{"formula": "Cr4SnSe8", "sg": "R-3m", "case": "neutral selenium-site vacancy (V_Se) (site 1 of 2), 26-atom cell", "xc": "PBEsol+DMFT", "largest screened d-shell local moment in the paramagnetic phase [μB]": 3.224, "maximum instantaneous local moment of a d shell [μB]": 3.450}